Relaxed structures from a DFT study of SiH2(NHtBu)2 adsorbed on hydroxylated wurtzite ZnO(0001), with 5.6 bridging OH per nm²

They can include metastable forms and reference structures, such as a clean host or a free molecule. Learned potentials proposed many of the starting structures, and made any amorphous part.

A slab (C8H38N2O72SiZn64), relaxed in r2SCAN+rVV10 with the first 72 atoms held:
185
Lattice="12.9027 0 0 -6.4513 11.174 0 0 0 36" pbc="T T F"
H -0.041 1.796 5
H 6.411 1.796 5
H -1.653 4.59 5
H 4.798 4.59 5
H -3.266 7.383 5
H 3.185 7.383 5
H -4.879 10.177 5
H 1.572 10.177 5
O -0.044 1.796 5.964
O 3.194 1.811 5.997
O 6.407 1.796 5.964
O 9.645 1.811 5.997
O -1.657 4.589 5.964
O 1.581 4.605 5.997
O 4.794 4.589 5.964
O 8.033 4.605 5.997
O -3.27 7.383 5.964
O -0.032 7.398 5.997
O 3.182 7.383 5.964
O 6.42 7.398 5.997
O -4.883 10.176 5.964
O -1.645 10.192 5.997
O 1.569 10.176 5.964
O 4.807 10.192 5.997
Zn 4.696 0.817 6.592
Zn 11.148 0.817 6.592
Zn 1.662 0.919 6.626
Zn 8.113 0.919 6.626
Zn 3.083 3.61 6.592
Zn 9.535 3.61 6.592
Zn 0.049 3.712 6.626
Zn 6.5 3.712 6.626
Zn 1.471 6.404 6.592
Zn 7.922 6.404 6.592
Zn -1.564 6.506 6.626
Zn 4.887 6.506 6.626
Zn -0.142 9.197 6.592
Zn 6.309 9.197 6.592
Zn -3.177 9.299 6.626
Zn 3.275 9.299 6.626
O 1.54 0.836 8.559
O 7.992 0.836 8.559
O 4.808 0.884 8.586
O 11.26 0.884 8.586
O -0.073 3.629 8.559
O 6.379 3.629 8.559
O 3.196 3.677 8.586
O 9.647 3.677 8.586
O -1.685 6.423 8.559
O 4.766 6.423 8.559
O 1.583 6.471 8.586
O 8.034 6.471 8.586
O -3.298 9.216 8.559
O 3.153 9.216 8.559
O -0.03 9.264 8.586
O 6.421 9.264 8.586
Zn 3.163 1.796 9.166
Zn 9.615 1.796 9.166
Zn 1.551 4.59 9.166
Zn 8.002 4.59 9.166
Zn -0.062 7.383 9.166
Zn 6.389 7.383 9.166
Zn -1.675 10.177 9.166
Zn 4.776 10.177 9.166
Zn -0.035 1.787 9.272
Zn 6.417 1.787 9.272
Zn -1.647 4.58 9.272
Zn 4.804 4.58 9.272
Zn -3.26 7.374 9.272
Zn 3.191 7.374 9.272
Zn -4.873 10.168 9.272
Zn 1.578 10.168 9.272
O 3.101 1.784 11.115
O 9.591 1.759 11.113
O 1.472 4.605 11.13
O 7.955 4.556 11.121
O 6.351 7.345 11.125
O 4.761 10.136 11.119
O -0.022 1.805 11.217
O 6.434 1.781 11.221
O -1.66 4.634 11.218
O 4.83 4.569 11.23
O -3.243 7.418 11.234
O -0.111 7.389 11.159
O 3.207 7.355 11.24
O -1.665 10.141 11.156
O 1.576 10.14 11.247
O -4.839 10.198 11.23
Zn 3.119 3.668 11.639
Zn 11.232 0.845 11.681
Zn 4.741 0.857 11.672
Zn 9.608 3.646 11.668
Zn 8.014 6.443 11.67
Zn 6.413 9.23 11.681
Zn 1.511 6.474 11.752
Zn 8.036 0.833 11.887
Zn 6.423 3.618 11.918
Zn -0.093 3.652 11.905
Zn 4.809 6.417 11.92
Zn -0.072 9.221 11.886
Zn 3.201 9.224 11.893
Zn 1.559 0.867 11.961
Zn -1.662 6.47 11.985
Zn -3.245 9.267 11.979
O 11.201 0.809 13.601
O 4.664 0.961 13.585
O 9.553 3.605 13.583
O 3.055 3.765 13.558
O 7.974 6.399 13.591
O 6.404 9.188 13.607
O 1.513 6.523 13.709
O 8.07 0.842 13.875
O -0.143 3.65 13.883
O -0.045 9.222 13.871
O 3.278 9.199 13.89
O 1.55 0.911 13.953
O 6.434 3.566 13.956
O 4.838 6.35 13.955
O -1.683 6.458 13.983
O -3.215 9.318 13.971
Zn 1.464 4.644 14.232
Zn 9.701 1.817 14.306
Zn 3.159 1.942 14.331
Zn 8.056 4.598 14.325
Zn 6.488 7.394 14.324
Zn 4.908 10.195 14.321
Zn 6.329 1.631 14.435
Zn 4.703 4.394 14.392
Zn 3.158 7.31 14.442
Zn -1.59 10.355 14.445
Zn -3.441 7.32 14.544
Zn 1.611 10.126 14.516
Zn -0.222 1.716 14.569
Zn -1.874 4.494 14.557
Zn -0.035 7.362 14.612
Zn -5.004 10.111 14.564
O 11.035 2.599 15.684
O 9.338 5.335 15.692
O 7.873 8.191 15.671
O 6.237 10.982 15.687
O 3.991 3.062 15.845
O 5.739 0.384 15.866
H 2.863 7.112 16.066
H -1.941 8.142 16.13
O 2.05 4.845 16.159
H 2.762 4.169 16.322
H 5.098 6.104 16.3
H 0.045 11.134 16.317
H 4.559 2.55 16.433
O 1.509 9.998 16.435
H 10.94 2.534 16.638
H 9.257 5.212 16.641
H 7.841 8.083 16.625
H 1.009 8.259 16.619
H 6.126 10.884 16.637
N 0.584 7.305 16.678
H 4.336 8.546 16.674
H -1.535 5.708 16.872
H -1.043 9.452 16.93
H 2.338 10.154 16.894
C -1.532 8.49 17.087
Si 1.967 6.203 17.193
C 5.484 6.085 17.323
H 6.54 6.373 17.292
H 5.413 5.06 17.693
C -0.559 7.462 17.657
C 4.743 8.464 17.684
H 5.785 8.798 17.658
C -1.297 6.141 17.845
H -2.375 8.641 17.765
C 4.656 7.026 18.208
H 1.223 5.503 18.291
N 3.266 6.559 18.289
H 4.175 9.133 18.335
H -0.714 5.42 18.413
H -2.238 6.323 18.373
H 0.476 8.95 18.84
C -0.045 8.002 18.996
H 3.076 6.148 19.192
H 0.639 7.299 19.469
C 5.232 6.999 19.624
H 6.27 7.339 19.628
H -0.884 8.176 19.675
H 5.208 5.984 20.03
H 4.656 7.651 20.284

A slab (C8H38N2O72SiZn64), relaxed in r2SCAN+rVV10 with the first 72 atoms held:
185
Lattice="12.9027 0 0 -6.4513 11.174 0 0 0 36" pbc="T T F"
H -0.041 1.796 5
H 6.411 1.796 5
H -1.653 4.59 5
H 4.798 4.59 5
H -3.266 7.383 5
H 3.185 7.383 5
H -4.879 10.177 5
H 1.572 10.177 5
O -0.044 1.796 5.964
O 3.194 1.811 5.997
O 6.407 1.796 5.964
O 9.645 1.811 5.997
O -1.657 4.589 5.964
O 1.581 4.605 5.997
O 4.794 4.589 5.964
O 8.033 4.605 5.997
O -3.27 7.383 5.964
O -0.032 7.398 5.997
O 3.182 7.383 5.964
O 6.42 7.398 5.997
O -4.883 10.176 5.964
O -1.645 10.192 5.997
O 1.569 10.176 5.964
O 4.807 10.192 5.997
Zn 4.696 0.817 6.592
Zn 11.148 0.817 6.592
Zn 1.662 0.919 6.626
Zn 8.113 0.919 6.626
Zn 3.083 3.61 6.592
Zn 9.535 3.61 6.592
Zn 0.049 3.712 6.626
Zn 6.5 3.712 6.626
Zn 1.471 6.404 6.592
Zn 7.922 6.404 6.592
Zn -1.564 6.506 6.626
Zn 4.887 6.506 6.626
Zn -0.142 9.197 6.592
Zn 6.309 9.197 6.592
Zn -3.177 9.299 6.626
Zn 3.275 9.299 6.626
O 1.54 0.836 8.559
O 7.992 0.836 8.559
O 4.808 0.884 8.586
O 11.26 0.884 8.586
O -0.073 3.629 8.559
O 6.379 3.629 8.559
O 3.196 3.677 8.586
O 9.647 3.677 8.586
O -1.685 6.423 8.559
O 4.766 6.423 8.559
O 1.583 6.471 8.586
O 8.034 6.471 8.586
O -3.298 9.216 8.559
O 3.153 9.216 8.559
O -0.03 9.264 8.586
O 6.421 9.264 8.586
Zn 3.163 1.796 9.166
Zn 9.615 1.796 9.166
Zn 1.551 4.59 9.166
Zn 8.002 4.59 9.166
Zn -0.062 7.383 9.166
Zn 6.389 7.383 9.166
Zn -1.675 10.177 9.166
Zn 4.776 10.177 9.166
Zn -0.035 1.787 9.272
Zn 6.417 1.787 9.272
Zn -1.647 4.58 9.272
Zn 4.804 4.58 9.272
Zn -3.26 7.374 9.272
Zn 3.191 7.374 9.272
Zn -4.873 10.168 9.272
Zn 1.578 10.168 9.272
O 3.157 1.706 11.136
O 9.561 1.79 11.125
O 1.533 4.517 11.119
O 7.946 4.577 11.134
O -0.089 7.328 11.126
O 6.336 7.358 11.124
O -1.703 10.154 11.141
O 4.732 10.158 11.121
O -0.025 1.79 11.21
O 6.393 1.846 11.24
O -1.621 4.586 11.228
O 4.802 4.636 11.242
O -3.222 7.391 11.235
O 3.18 7.427 11.233
O -4.83 10.123 11.218
O 1.561 10.223 11.235
Zn 11.208 0.868 11.674
Zn 3.174 3.593 11.66
Zn 9.602 3.673 11.686
Zn 1.546 6.4 11.663
Zn 8.002 6.47 11.676
Zn -0.085 9.211 11.704
Zn 6.384 9.244 11.681
Zn 4.797 0.824 11.808
Zn 1.549 0.806 11.883
Zn 7.987 0.911 11.93
Zn -0.039 3.628 11.944
Zn 4.769 6.492 11.929
Zn 3.157 9.287 11.913
Zn 6.387 3.686 11.957
Zn -1.651 6.43 11.963
Zn -3.228 9.232 12.015
O 11.157 0.864 13.594
O 3.236 3.487 13.584
O 9.554 3.691 13.615
O 1.601 6.291 13.588
O 7.944 6.488 13.599
O -0.06 9.123 13.62
O 6.313 9.237 13.598
O 1.5 0.742 13.844
O 4.868 0.811 13.771
O 7.978 0.984 13.936
O 0.014 3.602 13.928
O 3.129 9.335 13.942
O 6.347 3.768 14.007
O -1.611 6.394 13.962
O 4.713 6.561 13.98
O -3.182 9.225 14.012
Zn 3.162 1.637 14.254
Zn 9.688 1.881 14.3
Zn 1.698 4.485 14.297
Zn 8.067 4.703 14.333
Zn 0.071 7.313 14.324
Zn 6.432 7.452 14.337
Zn 4.835 10.247 14.326
Zn 4.599 4.629 14.406
Zn 2.958 7.423 14.434
Zn 1.415 10.223 14.404
Zn -0.185 1.665 14.56
Zn 6.292 1.861 14.647
Zn -1.77 4.476 14.554
Zn -3.402 7.292 14.583
Zn -5.025 10.037 14.559
Zn -1.492 10.166 14.595
O 11.088 2.681 15.658
O 9.389 5.498 15.707
O 7.749 8.236 15.692
O 6.153 11.027 15.697
O 3.101 4.731 15.835
O 1.438 7.711 15.838
O 0.175 10.283 15.957
H 8.347 2.797 16.092
H 4.132 0.101 16.187
O 3.039 2.091 16.191
H 3.018 3.073 16.314
H 0.381 9.411 16.329
H 6.463 4.302 16.501
H 3.09 5.375 16.548
H 10.951 2.669 16.609
H 9.181 5.539 16.645
H 1.417 7.088 16.571
H 7.621 8.306 16.642
H 6.016 11.044 16.648
H 6.331 0.676 16.689
N 5.933 1.635 16.702
H -2.791 9.207 16.765
H 8.554 1.289 17.015
C 8.249 2.337 17.082
Si 4.172 1.301 17.228
C 6.404 3.933 17.532
C 6.814 2.462 17.588
H -4.911 10.281 17.592
H 8.938 2.866 17.746
C -2.441 9.058 17.787
H -1.357 9.184 17.804
H 5.385 4.071 17.889
H 7.078 4.535 18.148
H -2.684 8.031 18.078
H 4.128 2.493 18.179
N 3.791 0.244 18.56
C -4.632 9.955 18.596
H -5.004 8.936 18.764
C -3.106 10.036 18.758
C 6.788 1.952 19.034
H 7.047 0.891 19.065
H -5.125 10.614 19.315
H 3.632 0.776 19.406
H 5.801 2.074 19.477
H 7.512 2.503 19.639
C -2.728 9.626 20.183
H -1.644 9.657 20.309
H -3.078 8.615 20.409
H -3.176 10.307 20.912

A slab (H16O72Zn64), relaxed in r2SCAN+rVV10 with the first 72 atoms held:
152
Lattice="12.9027 0 0 -6.4513 11.174 0 0 0 29" pbc="T T F"
H -0.041 1.796 5
H 6.411 1.796 5
H -1.653 4.59 5
H 4.798 4.59 5
H -3.266 7.383 5
H 3.185 7.383 5
H -4.879 10.177 5
H 1.572 10.177 5
O -0.044 1.796 5.964
O 3.194 1.811 5.997
O 6.407 1.796 5.964
O 9.645 1.811 5.997
O -1.657 4.589 5.964
O 1.581 4.605 5.997
O 4.794 4.589 5.964
O 8.033 4.605 5.997
O -3.27 7.383 5.964
O -0.032 7.398 5.997
O 3.182 7.383 5.964
O 6.42 7.398 5.997
O -4.883 10.176 5.964
O -1.645 10.192 5.997
O 1.569 10.176 5.964
O 4.807 10.192 5.997
Zn 4.696 0.817 6.592
Zn 11.148 0.817 6.592
Zn 1.662 0.919 6.626
Zn 8.113 0.919 6.626
Zn 3.083 3.61 6.592
Zn 9.535 3.61 6.592
Zn 0.049 3.712 6.626
Zn 6.5 3.712 6.626
Zn 1.471 6.404 6.592
Zn 7.922 6.404 6.592
Zn -1.564 6.506 6.626
Zn 4.887 6.506 6.626
Zn -0.142 9.197 6.592
Zn 6.309 9.197 6.592
Zn -3.177 9.299 6.626
Zn 3.275 9.299 6.626
O 1.54 0.836 8.559
O 7.992 0.836 8.559
O 4.808 0.884 8.586
O 11.26 0.884 8.586
O -0.073 3.629 8.559
O 6.379 3.629 8.559
O 3.196 3.677 8.586
O 9.647 3.677 8.586
O -1.685 6.423 8.559
O 4.766 6.423 8.559
O 1.583 6.471 8.586
O 8.034 6.471 8.586
O -3.298 9.216 8.559
O 3.153 9.216 8.559
O -0.03 9.264 8.586
O 6.421 9.264 8.586
Zn 3.163 1.796 9.166
Zn 9.615 1.796 9.166
Zn 1.551 4.59 9.166
Zn 8.002 4.59 9.166
Zn -0.062 7.383 9.166
Zn 6.389 7.383 9.166
Zn -1.675 10.177 9.166
Zn 4.776 10.177 9.166
Zn -0.035 1.787 9.272
Zn 6.417 1.787 9.272
Zn -1.647 4.58 9.272
Zn 4.804 4.58 9.272
Zn -3.26 7.374 9.272
Zn 3.191 7.374 9.272
Zn -4.873 10.168 9.272
Zn 1.578 10.168 9.272
O 9.59 1.735 11.127
O 3.087 1.811 11.119
O 7.977 4.529 11.127
O 1.474 4.605 11.119
O 6.364 7.322 11.127
O -0.138 7.398 11.119
O 4.751 10.116 11.127
O -1.752 10.192 11.119
O -0.038 1.844 11.232
O 6.458 1.75 11.237
O 4.845 4.544 11.237
O -1.65 4.638 11.232
O 3.232 7.337 11.237
O -3.263 7.431 11.232
O 1.619 10.131 11.237
O -4.876 10.225 11.232
Zn 11.244 0.829 11.683
Zn 4.726 0.893 11.686
Zn 9.632 3.622 11.682
Zn 3.113 3.686 11.686
Zn 8.019 6.416 11.682
Zn 1.5 6.48 11.686
Zn 6.406 9.21 11.682
Zn -0.113 9.273 11.686
Zn 8.052 0.803 11.935
Zn 6.44 3.597 11.935
Zn 4.827 6.39 11.935
Zn 3.214 9.184 11.935
Zn 1.547 0.897 11.966
Zn -0.066 3.69 11.966
Zn -1.678 6.484 11.966
Zn -3.292 9.277 11.966
O 11.246 0.749 13.605
O 4.64 1.035 13.598
O 9.633 3.542 13.605
O 3.027 3.828 13.598
O 8.02 6.335 13.605
O 1.415 6.622 13.598
O 6.407 9.129 13.605
O -0.199 9.415 13.598
O 8.104 0.727 13.973
O 1.529 0.957 13.968
O 6.492 3.52 13.973
O -0.084 3.75 13.967
O 4.879 6.313 13.973
O -1.697 6.544 13.968
O 3.266 9.107 13.973
O -3.31 9.337 13.968
Zn 9.745 1.75 14.332
Zn 8.132 4.544 14.332
Zn 6.519 7.337 14.332
Zn 4.906 10.131 14.332
Zn 6.346 1.572 14.435
Zn 3.129 2.009 14.379
Zn 4.733 4.365 14.435
Zn 1.516 4.803 14.379
Zn 3.121 7.159 14.434
Zn -0.097 7.597 14.379
Zn 1.507 9.952 14.435
Zn -1.71 10.39 14.379
Zn -0.218 1.753 14.559
Zn -1.83 4.546 14.559
Zn -3.443 7.339 14.559
Zn -5.056 10.133 14.559
O 11.096 2.477 15.712
O 9.482 5.27 15.712
O 7.869 8.063 15.712
O 6.257 10.857 15.713
O 5.685 0.263 15.841
O 4.073 3.055 15.841
O 2.46 5.85 15.842
O 0.846 8.644 15.842
H 4.653 2.516 16.39
H 3.04 5.311 16.392
H 1.428 8.104 16.389
H -0.186 10.898 16.39
H 11.077 2.256 16.647
H 9.463 5.047 16.647
H 7.85 7.839 16.646
H 6.237 10.634 16.647
